Formula & Space group & System & Theory & Result \\
\hline
Nb$_2$Mo$_3$Se$_{10}$ (niobium molybdenum selenide) & Cm & -1.2% biaxial strain in the (001) plane & r2SCAN+D3(BJ) & calculated band gap 0.0 eV \\
LaPtPb$_2$Si (lanthanum platinum lead silicide) & I4mm & - & HSE06 & calculated band gap 0.0 eV \\
Hf$_3$InP (hafnium indium phosphide) & Cmcm & +1.6% uniaxial strain along [010] & r²SCAN & density of states within about 0.2 eV of the Fermi level 0.639 states/eV per atom \\
HfMo$_2$Sn intermetallic & P2$_1$/m & - & PET-OMat-S (machine-learned potential) & energy of formation 0.0 eV/atom \\